First-principles data

* Si(100)-(2×1) with one OH and one H on each dimer, all OH on the same side of the dimer row, etch step (*Si)2(*SiH)Si(OH) + HF(g) → (*Si)(*SiH)SiF(OH) + *SiH (HF breaking the Si-Si back bond), surface area of 1.18 nm² per cell: r2SCAN+rVV10 ZPVE correction to the activation barrier from the adsorbed state -0.15 eV, difference in zero-point vibrational energy between the transition state and the separated reactants -0.05 eV, zero-point vibrational energy correction to the adsorption energy before reaction 0.09 eV, reaction ZPE change, ΔZPE_rxn (product minus separated reactants) 0.02 eV